First-principles data

Formula & Space group & Functional & Result \\
\hline
Al2MgGeO6 & R3 & rigid-ion Morse (force field) & volume 9.1 Å³/atom \\
Ga7Ag & Fm-3m & HSE12 & frequency of the lowest Γ-point optical mode (negative values denote imaginary frequencies) 24.73 cm-1 \\